DFT results

HSE06 hybrid DFT run on α-PbO2-type GeO₂ (Pbcn), point defect Pt_Ge, site fraction 1/16 finished: lattice parameter a = 4.312 Å, unit-cell edge length b = 5.335 Å, unit cell dimension c = 4.792 Å, average bond length at the dopant site (6 nearest neighbors) = 1.971 Å, change in cell volume per atom = 1.098 %
PBEsol+DMFT run on Ru₃IrCo₃ (P3m1), point defect Fe_Co (site 6 of 6), dopant: Fe, 16.7% finished: max. long-lived d moment (PM state) = 1.407 μ_B, max. d-shell μ_inst = 2.276 μ_B
rSCAN run on CaMgS₂ (0 0 1) surface (Cmcm), t_film = 13.7 Å (remark: doubtful: it includes the strain energy of another functional's geometry) finished: E_surf = 0.35 J m⁻²
MS-B86bl run on CaAuAl (1 0 0) surface (P4/nmm), t_film = 15.0 Å (remark: doubtful: it includes the strain energy of another functional's geometry) finished: E_surf = 0.95 J m⁻²